When a surface Ta atom (bonded to 5 N, and to Cl of the adsorbate; 0.7 Å below the adsorbate-free surface's top heavy atom; one of 2 alike) beside intact adsorbed ZrCl4 on clean, distorted cubic TaN(100) surface (adsorption density 0.65 nm⁻²) is calculated with PBEsol ΔSCF on r2SCAN+rVV10 geometries (remark: its lab check passed, but had no case like this; the thin slab distorts; the surface is metastable, as it has a lower form; the slab is probably too thin, so it may be 0.4 eV off; its calibration, in a metal, may not carry over), the Ta 4f7/2 BE (vs. E_F, one-point calibration to experiment) is 23.91 eV.
We ran CCSD(T)//ωB97X-D3(BJ) on the gas-phase dissociative ionization e⁻ + SiEt(NMe2) → SiEt + NMe2⁺ (rearranged) + 2 e⁻ (remark: not checked against measurements) and found that its minimum energy thermochemically required for the reaction at 0 K is 9.79 eV.
When the Cu-Ca pair (Cu_{i}–Ca_{Al}) in corundum (alumina) (charge +2, spin 1, about C1 symmetry, nucleus: O with 4 Al at 1.90 to 2.14 Å and 1 Cu at 1.92 Å, 1.92 Å from the atom with the most spin) is calculated with DD-PBE0 on HSE06 geometries, the isotropic ¹⁷O HFCC is -20.0 MHz, the electron–nuclear dipolar coupling constant T for ¹⁷O (A∥ = A_iso + 2T) is -14.1 MHz, the ¹⁷O quadrupolar coupling constant C_Q is -3.07 MHz and the net unpaired spin inside the atomic Voronoi polyhedron is 0.144 electrons.
We ran r2SCAN meta-GGA on the S interstitial in cubic titanium carbide (Fm-3m) (another low-energy configuration, substitutional S on the C sublattice with the ejected C left off-lattice, S with 6 Ti and 3 C neighbors and 0.03 Å from the closest C site of the perfect crystal) (remark: rough, from a coarse k-mesh) and found that its relaxation volume is 17.7 Å^3.